{"compound": "HfS2 (P-3m1) with Re on 4.17% of the Hf sites (6.2×10²⁰ cm⁻³)", "system": "bulk layered crystal, periodic array of neutral dopants, at the undoped r2SCAN+rVV10 lattice, no spin-orbit coupling", "method": "LAK on r2SCAN+rVV10 geometries", "remark": "not checked against measurements", "mean energy of the second-lowest minority-spin Re d level in the conduction band (above the valence band edge) [eV]": 2.22, "bottom of the second-lowest minority-spin Re d level in the conduction band (above the valence band edge) [eV]": 2.17, "top of the second-lowest minority-spin Re d level in the conduction band (above the valence band edge) [eV]": 2.40, "filling of the second-lowest minority-spin Re d level in the conduction band [%]": 0.0, "share on Re of the second-lowest minority-spin Re d level in the conduction band [%]": 28}